First-principles data

At the DFT-PBEsol level, SbPO4 in Cmcm shows an average high-frequency dielectric constant of 4.129 and an orientationally averaged refractive index in the long-wavelength limit of 2.032.
According to DFT-PBEsol, Li₂GeSe₂Te in Imm2 (biaxial ε∥ = +1.5%, (001) plane) (remark: doubtful) has an average high-frequency dielectric constant of 6.907 and an orientationally averaged refractive index in the long-wavelength limit of 2.628.
According to DFT-PBEsol, Hg₃PbS₄ in P-43m has an average high-frequency dielectric constant of 8.930, an orientationally averaged refractive index in the long-wavelength limit of 2.988 and a linear birefringence (e-ray index minus o-ray index) of 0.000.
According to DFT (r2SCAN), Rb₂NbSeI₂Br₃ in Fmm2 (remark: doubtful) has an average high-frequency dielectric constant of 4.243 and an orientationally averaged refractive index in the long-wavelength limit of 2.060.
At the DFT (r2SCAN) level, Na2PtSe2 in Cmc21 shows an average high-frequency dielectric constant of 6.589 and an orientationally averaged refractive index in the long-wavelength limit of 2.567.
At the DFT-PBEsol level, CuAl2AsS2 in I-4m2 (remark: doubtful) shows an average high-frequency dielectric constant of 7.710 and an orientationally averaged refractive index in the long-wavelength limit of 2.777.
At the SG4 level, BiGaO₃ in R-3 shows an average high-frequency dielectric constant of 4.890, an orientationally averaged refractive index in the long-wavelength limit of 2.211 and a linear birefringence (e-ray index minus o-ray index) of -0.096.
According to DFT-PBEsol, Al₂AsSb in P-4m2 (remark: doubtful) has an average high-frequency dielectric constant of 11.30 and an orientationally averaged refractive index in the long-wavelength limit of 3.362.
At the DFT-PBEsol level, CsK₂Rb₂F₅ in C2/m shows an average high-frequency dielectric constant of 2.175 and an orientationally averaged refractive index in the long-wavelength limit of 1.475.
At the HLE16 level, SrCaBi₂O₆ in R3 (biaxial ε∥ = -0.75%, (10-10) plane) shows an average high-frequency dielectric constant of 4.243 and an orientationally averaged refractive index in the long-wavelength limit of 2.060.
According to DFT (LDA), Na₂PbHgCl₆ in R3 has an average high-frequency dielectric constant of 3.932 and an orientationally averaged refractive index in the long-wavelength limit of 1.983.
At the r²SCAN+D3(BJ)-ATM level, RbLi₂InBr₆ in R-3 shows an average high-frequency dielectric constant of 2.876, an orientationally averaged refractive index in the long-wavelength limit of 1.696 and a linear birefringence (e-ray index minus o-ray index) of -0.140.
At the r²SCAN+D4 level, BaCa₂SeO₆ in R-3 (biaxial ε∥ = -2%, (0001) plane) shows an average high-frequency dielectric constant of 3.568, an orientationally averaged refractive index in the long-wavelength limit of 1.889 and a linear birefringence (e-ray index minus o-ray index) of -0.012.
At the r²SCAN+D3(BJ)-ATM level, BaBi₂B₂O₇ in R32 shows an average high-frequency dielectric constant of 4.059, an orientationally averaged refractive index in the long-wavelength limit of 2.015 and a linear birefringence (e-ray index minus o-ray index) of -0.260.
According to DFT-PBEsol, KRbTiF₄Cl₂ in Cm has an average high-frequency dielectric constant of 2.620 and an orientationally averaged refractive index in the long-wavelength limit of 1.619.
At the r²SCAN+D3(BJ)-ATM level, Mg₆SSe₂Te₃ in Pm (biaxial ε∥ = +1.2%, (100) plane) shows an average high-frequency dielectric constant of 4.626 and an orientationally averaged refractive index in the long-wavelength limit of 2.151.
At the r²SCAN+D3(BJ) level, K2Rb2SeTe in R3m shows an average high-frequency dielectric constant of 3.181, an orientationally averaged refractive index in the long-wavelength limit of 1.784 and a linear birefringence (e-ray index minus o-ray index) of 0.000.
At the DFT (r2SCAN) level, K₃VO₈ in I-42m shows an average high-frequency dielectric constant of 2.802 and an orientationally averaged refractive index in the long-wavelength limit of 1.674.
According to DFT (r2SCAN), InSnF₅ in Immm (biaxial ε∥ = -0.75%, (001) plane) has an average high-frequency dielectric constant of 2.612 and an orientationally averaged refractive index in the long-wavelength limit of 1.616.
According to DFT (r2SCAN), Rb₃TlCl₄ in I4/mmm (biaxial ε∥ = +1.5%, (100) plane) has an average high-frequency dielectric constant of 2.609 and an orientationally averaged refractive index in the long-wavelength limit of 1.615.
At the r²SCAN+D3(BJ)-ATM level, MgCd₂Zn₃Se₆ in P3m1 shows an average high-frequency dielectric constant of 6.081 and an orientationally averaged refractive index in the long-wavelength limit of 2.466.
At the DFT-PBEsol level, LuInW₂O₈ in P-3m1 shows an average high-frequency dielectric constant of 3.462, an orientationally averaged refractive index in the long-wavelength limit of 1.861 and a linear birefringence (e-ray index minus o-ray index) of -0.082.
According to HLE16, Rb₂PtSe₂ in Immm has an average high-frequency dielectric constant of 4.862 and an orientationally averaged refractive index in the long-wavelength limit of 2.205.
At the AM05 level, CdAlInO₄ in Imma shows an average high-frequency dielectric constant of 4.358 and an orientationally averaged refractive index in the long-wavelength limit of 2.088.
At the DFT-PBEsol level, Be₂Cd₂STe₃ in Pmm2 (remark: doubtful) shows an average high-frequency dielectric constant of 8.024 and an orientationally averaged refractive index in the long-wavelength limit of 2.833.
At the r²SCAN+D3(BJ) level, LiNbO3-type MgTiO3 in R3c (+2% biaxial strain in the (10-10) plane, other dimensions held) shows an average high-frequency dielectric constant of 4.603 and an orientationally averaged refractive index in the long-wavelength limit of 2.145. In experiments on unstrained MgTiO3 (geikielite (hexagonal), R-3), the refractive index is 2.19 (mean index).
At the HLE16 level, KMgCuSe₂ in P2/c shows an average high-frequency dielectric constant of 3.553 and an orientationally averaged refractive index in the long-wavelength limit of 1.885.
According to DFT-PBEsol, BeCd₂Te₃ in P3m1 (biaxial ε∥ = +1.2%, (0001) plane) (remark: doubtful) has an average high-frequency dielectric constant of 8.453 and an orientationally averaged refractive index in the long-wavelength limit of 2.907.
At the DFT-PBEsol level, potassium metaborate (KBO₂) in I-42d shows an average high-frequency dielectric constant of 3.117, an orientationally averaged refractive index in the long-wavelength limit of 1.766 and a linear birefringence (e-ray index minus o-ray index) of -0.009. Experimentally, KBO2 (R-3c) has a refractive index of 1.45 (at 589 nm, least principal value).
At the DFT (r2SCAN) level, KRbRuS₂Cl₄ in I-4m2 (remark: doubtful) shows an average high-frequency dielectric constant of 6.041 and an orientationally averaged refractive index in the long-wavelength limit of 2.458.
According to r²SCAN+D3(BJ)-ATM, Fr2AgGaF6 in Fm-3m has an average high-frequency dielectric constant of 2.656, an orientationally averaged refractive index in the long-wavelength limit of 1.630 and a linear birefringence (e-ray index minus o-ray index) of 0.000.
At the DFT-PBEsol level, Bi₂OS₂ in Ibam (shear strain of +1.5% between the [100] and [001] directions) shows an average high-frequency dielectric constant of 14.98 and an orientationally averaged refractive index in the long-wavelength limit of 3.870.